| Formula | Space group | Method | Heat of formation [eV per atom] |
|---|---|---|---|
| BiInCl$_{4}$ | C2/c | r2SCAN+rVV10 | -1.11 |
| Ra$_{2}$La$_{2}$Mn$_{4}$O$_{11}$ | Cmmm | r2SCAN+U | -2.77 |
| KLiCuBr$_{4}$ | P$\bar{1}$ | r2SCAN+rVV10 | -1.19 |
| ordered Sr$_{0.5}$Ca$_{0.5}$Ni | Amm2 | DFT (r2SCAN) | -0.01 |
| Sc$_{2}$MgPd$_{9}$ | P4/mmm | DFT (r2SCAN) | -0.73 |
| C$_{24}$H$_{24}$O$_{18}$Yb$_{2}$ | P$\bar{1}$ | r2SCAN+rVV10 | -0.81 |
| YInTe$_{2}$ | R3m | r2SCAN+rVV10 | -1.12 |
| Zr$_{2}$Pd$_{2}$Al | C2/c | DFT (r2SCAN) | -0.70 |
| (NH$_{4}$)$_{2}$Co[B$_{6}$O$_{7}$(OH)$_{6}$]$_{2}$·4H$_{2}$O | P$\bar{1}$ | r2SCAN+U+rVV10 | -1.69 |
| germanium monoarsenide | R3m | r2SCAN+rVV10 | -0.04 |
| Co$_{2}$Ni$_{2}$Pt$_{3}$ | C2/m | DFT (r2SCAN) | -0.04 |
| HfZr$_{2}$Pt | P4/mmm | DFT (r2SCAN) | -0.56 |